DFT results

With HSE06+D3, we obtain for S (No. 15) (shear strain of +3% between the [010] and [001] directions) an electron band mass of 0.53 m_0.

With HSE06+D3, we obtain for C3H9ClSi (No. 11) (at a pressure of 1.5 GPa) an electron band mass of 0.56 m_0.

With mBEEF, we obtain for C38H40Cl6N6O2S2 (No. 2) (at a pressure of 1 GPa) (remark: doubtful) an electron band mass of 1.06 m_0.

Calculations on Be2BO3H (No. 167) (-1.5% (0001) biaxial strain) with PBEsol yield an electron band mass of 1.42 m_0.

With MS0, we obtain for RbGeBiI6 (No. 149) an electron band mass of 0.65 m_0.

With rev-vdW-DF2, we obtain for C10HgMn2O10 (No. 2) an electron band mass of 2.62 m_0.

Calculations on MgZnHg2Te4 (No. 121) with MGGAC yield an electron band mass of 0.14 m_0.

Calculations on thortveitite-type In2Si2O7 (-3% (010) biaxial strain) with PBEsol yield an electron band mass of 0.36 m_0.

Calculations on Li2MgCdSb2 (No. 115) (lattice parameters set to Li2MgCdBi2 values) with HSE06 yield an electron band mass of 0.10 m_0.

With PBEsol, we obtain for sulvanite (Cu3VS4) an electron band mass of 1.66 m_0.

Calculations on Be2Zn3Se3Te2 (No. 8) with PBEsol yield an electron band mass of 0.15 m_0.

With LDA, we obtain for C12H12N2O2 (No. 2) (at a pressure of 3 GPa) (remark: doubtful) an electron band mass of 1.67 m_0.

Calculations on Na2PdI6 (No. 148) with r2SCAN-L yield an electron band mass of 1.68 m_0.

With r²SCAN, we obtain for Sr3Ca3HfO8 (No. 12) (ε_[001] = +1%, uniaxial) an electron band mass of 0.66 m_0.

With HSEsol, we obtain for CaZrIrAl (No. 216) (remark: doubtful) an electron band mass of 0.30 m_0.

Calculations on Mg6Te5Se (No. 12) (shear strain of +1.2% between the [001] and [010] directions) with PBEsol (remark: doubtful) yield an electron band mass of 0.22 m_0.

With MS0, we obtain for NaScW2O8 (P-3m1) an electron band mass of 1.21 m_0.

With r²SCAN, we obtain for Cd2SnZn2Te5 (No. 8) (Cm ordering, 53% unlike pairs) an electron band mass of 0.74 m_0.

With PBEsol, we obtain for Ag2CuPO4 (No. 1) (ε_[001] = +0.8%, uniaxial) an electron band mass of 1.06 m_0.

With GAM, we obtain for Ag2AlGaTe4 (No. 7) an electron band mass of 0.08 m_0.

Calculations on ordered In0.4Al0.6P (No. 160) (+1% (0001) biaxial strain) with TPSS yield an electron band mass of 0.36 m_0.

Calculations on Ga2Al3PAs4 (No. 44) with r²SCAN yield an electron band mass of 0.18 m_0.

Calculations on Bi3SbV4O16 (P2) with vdW-DF-C09 yield an electron band mass of 1.41 m_0.

Calculations on LaSeO (No. 64) with PBEsol yield an electron band mass of 0.46 m_0.